- trigonal WInAlO₆ (P312, No. 149), -2% biaxial strain in the (10-10) plane: DFT (r2SCAN) atomic volume 10 Å³ per atom
- HfPtGa (P-6m2): PET-OMAD-S (machine-learned potential) atomic volume 17 Å³ per atom
- rhombohedral Ga₂Y₂ScN₅ (R3m, No. 160), on the lattice of ScIn2Ga2N5: hybrid DFT (HSE06) computed direct band gap 2.844 eV
- tetragonal NiRh₅ (P4/mmm, No. 123), +1% uniaxial strain along [001]: AM05 atomic volume 13 Å³ per atom
- monoclinic NbHf₂Ag₂PO₁₀ (C2, No. 5): DFT (r2SCAN) (remark: doubtful: the cell and its end members may not have kept one structure) energy relative to the composition-weighted average of AgHfPO₅ and AgHfNbO₅ in their C2/c forms 10.74 meV per atom
- orthorhombic MnNbTa (Imma, No. 74), on the lattice of TaVMn: DFT (PBEsol) (remark: without LO-TO splitting) top zone-centre optical mode 447 cm-1
- tetragonal BiCaBaF (P4/nmm, No. 129): DFT (LDA) atomic volume 28 Å³ per atom
- trigonal PtAs (P-3m1, No. 164): hybrid DFT (HSE06) computed E_gap 0.0 eV
- orthorhombic ordered In₀.₂₅Ga₀.₇₅P (Amm2, No. 38): DFT (r2SCAN) mean interatomic distance between indium and its 4 nearest neighbouring atoms 2.513 Å
- trigonal Al₂AuPt₃Y₂ (P3m1, No. 156): r²SCAN+rVV10 computed E_gap 0.0 eV
- trigonal Hf₃S₂Se₃Te (P3m1, No. 156), -2.4% biaxial strain in the (0001) plane: r²SCAN+D3(BJ) atomic volume 24 Å³ per atom
- SrAs3 (C2/m): DFT (r2SCAN) ΔHf -0.7 eV/atom